Simulation summary

Au1 In1 Sc1 Zn1 (space group No. 216) / r2SCAN / atomic volume 18.5 Å^3/atom
Mo3 Ta5 (space group No. 12) / PBEsol / ΔE$_f$ -0.14 eV atom⁻¹
BaCF (space group C2/m), B substituting for C, 1 in 8 / HSE06 / substitutional energy 2.49 eV
Ag3 Li4 (space group No. 139) / PET-OMAD-S (machine-learned potential) / atomic volume 15.4 Å^3/atom
hexagonal niobium disilicide / PBEsol / DOS within ~0.4 eV of E$_F$ 0.330 states/eV per atom
Co1 Mo1 O6 Te1 (space group No. 18) / r2SCAN (remark: not the ground state; doubtful: it includes the strain energy of another functional's geometry) / ΔE$_f$ -1.56 eV atom⁻¹
HfFe4Pt (space group F-43m), V substituting for Hf, 1 in 4 / r2SCAN (remark: doubtful) / substitutional energy 0.92 eV
Br6 Cs1 Mn1 Sc1 (11$\bar{2}$0) surface (space group No. 149), film thickness 6.8 Å / HSE06 / surface energy σ 0.10 J m⁻²
F2 Li1 Mn3 S4 (space group No. 164), Ge substituting for Mn (next to 3 F and 3 S), 1 of 9 replaced / r2SCAN / DOS within ~0.4 eV of E$_F$ 0.226 states/eV per atom / spin polarization P close to the Fermi level 97.41 % / total magnetization of the cell 31 Bohr magnetons / maximum spin magnetic moment on a single atom 4.178 Bohr magnetons
copper(I) tetrathiophosphate (space group No. 121), As substituting for P, 1 of 4 replaced / LDA (remark: doubtful: it includes the strain energy of another functional's geometry) / substitutional energy 0.80 eV
Mg3 Pt7 (100) surface (space group No. 12), film thickness 13.9 Å / SevenNet-0 (machine-learned potential) / surface energy σ 1.32 J m⁻²
Pb10Mg2Te5Se6S (space group I4mm) / GW (G0W0@r2SCAN) / calculated electronic band gap 0.58 eV
InGaBi2 (space group I-42d), (110) surface, 4.6 Å film / BEEF-vdW (remark: doubtful: it includes the strain energy of another functional's geometry) / surface energy σ 0.24 J m⁻²
Pd1 Sn1 Y1 (space group No. 157), Ni substituting for Pd (next to 6 Sn and 3 Y), 1 of 9 replaced / PBEsol / substitutional energy 0.64 eV
Y2ZnAl (space group Amm2) / PBEsol / DOS within ~0.4 eV of E$_F$ 1.013 states/eV per atom
P3 S1 Sc8 Te3 (space group No. 166), neutral S interstitial, supercell size: 30 atoms / MS2 / DOS within ~0.4 eV of E$_F$ 0.452 states/eV per atom